Calculated properties

Crystal  Space group  Method  V/N [Å^3/atom]
monoclinic Hf₃OZr  Cm, #8  r²SCAN  19
trigonal HfMg  P3̄m1, #164  r²SCAN  23
tetragonal As₂CaSn₂Sr  P4mm, #99  r2SCAN+rVV10  28
hexagonal Mg₅Zn₃  P6₃/mcm, #193  r²SCAN  19